[r²SCAN on r²SCAN+rVV10 geometries] La-for-Hf substitution at the (100)-plane 180° ferroelectric domain wall in o-phase (Pca2_1) HfO2, with the tetragonal pattern reversed and the polar layers in register, charge -1, defect at (0, 0, 0) of the non-polar parent's cell, one defect per 51 Å² of wall, wall moving with oxygen crossing the cation plane (remark: not checked against measurements; uncorrected for its images' field, which can attract the wall): Ea for the wall step through the defect, easier direction = 0.047 eV, energy barrier for the domain wall to step through the defect in the harder direction = 0.342 eV, overall activation energy for the domain wall to cross the defect, easier direction = 0.534 eV, overall energy barrier for the domain wall to pass the defect, harder direction = 0.587 eV
[RPBE at r²SCAN's lattice] anatase TiO2 (I41/amd), vacancy of Ti next to interstitial H, charge -3, C1 symmetry, local vibrational mode: the highest of 2, mainly a stretch of O-H (remark: rough, as the stretch pulls hard on its neighbours): vibrational frequency in the harmonic approximation = 3062 cm⁻¹
[r²SCAN ΔSCF on r²SCAN+rVV10 geometries] AlN(0001) with 75% NH2 and 25% NH3 on the top-layer Al sites, Hf atom (bonded to 4 Cl, and to 3 N of the surface) of intact adsorbed HfCl4, θ = 1.00 nm⁻² (remark: not checked against measurements; the slab has an unscreened polarization field; less sure for a transition metal in a compound): Hf 4f7/2 binding energy shift relative to Hf bonded to 4 Cl in gas-phase HfCl4 = -3.85 eV, initial-state contribution to the Hf 4f7/2 core-level shift relative to Hf bonded to 4 Cl in gas-phase HfCl4 = -2.54 eV, final-state contribution to the Hf 4f7/2 core-level shift relative to Hf bonded to 4 Cl in gas-phase HfCl4 = -1.31 eV
[scalar-relativistic r²SCAN] pair of neutral Na and Ti atoms in vacuum, pair potential normalized to the Coulomb repulsion of the bare nuclei, lowest electronic state obtained (remark: not checked against measurements; r2SCAN's free Ti atom has a configuration that isn't the lowest in CCSD(T)): screening function Φ(R = 1.3 Å) = 0.00641, screening function Φ(R = 1.4 Å) = 0.00455, screening function Φ(R = 1.5 Å) = 0.00325, screening function Φ(R = 1.6 Å) = 0.00235, screening function Φ(R = 1.8 Å) = 0.00126, screening function Φ(R = 2 Å) = 0.000633
[rev-vdW-DF2] a 6-atom Mo cluster on bare α-Al2O3(0001), lowest form found, unreacted with the surface (remark: the same calculation in r2SCAN+rVV10 missed its lab check): binding energy per atom relative to isolated adatoms (positive = bound) = 2.95 eV, E/atom above the bulk metal = 2.23 eV, binding energy per atom relative to free atoms (positive = bound) = 4.53 eV, E_4 + E_2 − EN (adsorbed clusters, N the total number of atoms) = 3.57 eV, E_3 + E_3 − EN (adsorbed clusters, N the total number of atoms) = 3.30 eV
[ωB97M-V//ωB97X-D3(BJ)] gas-phase reaction TiCl4 + cyclo[CH2SiH2CH2SiH2] → Ti(CH2SiH2CH2SiH2Cl)Cl3, second reactant: a molecular model of a carbosilane ring of two Si; surface modeled: a low-k organosilicate (remark: not checked against measurements; another of the model's groups binds in the highest saddle, which may lie too low): activation enthalpy at 298 K relative to the separated reactants on the singlet surface = 122.1 kJ mol⁻¹
[r²SCAN+rVV10//rev-vdW-DF2] CCHC(C)CH(C)O* dissociation to CCHC(C)CHC* + O* at the (10-11) surface of ruthenium (remark: the same calculation in rev-vdW-DF2 missed its lab check): energy barrier for the surface reaction from the adsorbed initial state = 0.30 eV
[PBEsol + Boltzmann transport] ScNi2In (Fm-3m) (remark: the same calculation in r2SCAN missed its lab check): phonon contribution to the electrical resistivity at 295 K = 13.9 μΩ-cm, phonon contribution to the electrical resistivity at 373 K = 17.8 μΩ-cm, phonon contribution to the electrical resistivity at 673 K = 32.6 μΩ-cm
[LAK + Boltzmann transport with a constant relaxation time] orthorhombic lutetium copper silicide Lu3Cu4Si4 (Immm), r2SCAN-relaxed structure, a < b < c (remark: the same calculation in r2SCAN missed its lab check on Hall coefficients for a constant mean free path; a component's sign depends on the scattering that is assumed; so anisotropic that a polycrystal's value can lie far from the mean): ordinary RH at 295 K (H ∥ a, low-field limit, negative if electron-like) = 5.17 ×10⁻¹⁰ m³/C, weak-field ordinary Hall coefficient at 295 K with the magnetic field along the b axis = -0.798 ×10⁻¹⁰ m³/C, weak-field ordinary Hall constant at 295 K for a c-axis field (positive if hole-like) = 10.0 ×10⁻¹⁰ m³/C, orientationally averaged weak-field ordinary Hall coefficient at 295 K = 4.79 ×10⁻¹⁰ m³/C
[optB88-vdW//rev-vdW-DF2] CHOH on Cp-precovered Mo(110) (2.3 Cp/nm²), simulation cell of 1.75 nm² in the surface plane (remark: the same calculation in rev-vdW-DF2 missed its lab check on clean surfaces): E_f [CH4(g)/H2O(g)/H2(g) reference] = 0.95 eV
[B2GP-PLYP-D3(BJ)//ωB97X-D3(BJ)] the gas-phase ion-pair formation e⁻ + BMeI → BI⁻ + CH3⁺ + e⁻ (remark: not checked against measurements): thermochemical threshold at 0 K = 12.24 eV
[HSE06] α-GaN, N interstitial (N_{i}), lowest-energy structure taken separately for each charge (remark: not checked against measurements): formation energy relative to the unstrained crystal at -1.5% hydrostatic volume strain, charge +1, Fermi energy at the valence band edge = 244 meV, formation energy relative to the unstrained crystal at +1.5% hydrostatic volume strain, charge +1, Fermi energy at the valence band edge = -236 meV, formation enthalpy change of the defect in charge state +1 with -2% equibiaxial strain in the (001) plane, Fermi energy at the valence-band edge = 576 meV, formation enthalpy change of the defect in charge state +1 with +2% equibiaxial strain in the (001) plane, Fermi energy at the valence-band edge = -421 meV, strain-induced shift in formation energy for the lowest-energy defect orientation, uniaxial stress along [100], -1% strain, q = +1, EF = E_VBM = 87 meV, strain-induced shift in formation energy for the lowest-energy defect orientation, uniaxial stress along [100], +1% strain, q = +1, EF = E_VBM = -84 meV